First-principles data

Task: estimate the RPBE result for Pt2Au (P-3m1).
Answer: hydrogen adsorption energy calculated with the RPBE functional -0.44 eV

Q: What does r²SCAN+rVV10 give for LaGe (021) (Cmcm)?
A: The surface energy is 0.94 J m-2.

Q: What does r²SCANh give for Mg16W7TeO40 (Fmm2)?
A: The net magnetic moment μ is 0.00 μB per atom.

Task: estimate the r2SCAN result for FeB-type YNi.
Answer: formation energy -0.37 eV/atom

Task: estimate the r2SCAN result for Dy3Ni4Si4 (Immm).
Answer: shear modulus 56 GPa and Young's modulus 146 GPa

Task: estimate the r2SCAN result for Ac2CdTl (Fm-3m).
Answer: net magnetic moment μ 0.20 μB per atom

Q: What does HSE06, as a correction to r²SCAN+rVV10 give for CdZr(AsO4)2 (10-1) (C2/m) (against: Si) (remark: about 1.4 eV less on a face of like energy)?
A: The HSE06 depth of the valence band maximum below the vacuum level is 8.52 eV and the depth of the HSE06 conduction band minimum below the vacuum level is 3.74 eV.

Task: estimate the r2SCAN result for Cu2MgSnTe4 (001) (I-42m) (remark: on (001), next to Cu and Te).
Answer: r2SCAN H2(g) dissociative chemisorption barrier 1.742 eV, r2SCAN dissociative adsorption energy of H2 (adjacent fragments) 1.67 eV and H2 dissociation TS energy (r2SCAN) 1.74 eV

Q: What does r²SCAN, for its lowest face give for Heusler Ru2FeSi?
A: The surface energy is 2.49 J m-2 and the Φ is 4.66 eV.

Q: What does r²SCAN+rVV10 give for Hf2TaMn3 (Pbcm)?
A: The compression modulus is 104 GPa.

Q: What does r²SCAN+rVV10 give for hcp Sc (10-11) (P63/mmc)?
A: The surface energy is 1.44 J m-2.

Task: estimate the r²SCAN+rVV10 result for LiIn2S3Br (R-3m).
Answer: density 4.31 g/cc, E_compound − E_competing phases 33 meV/atom and cohesive energy 3.52 eV/atom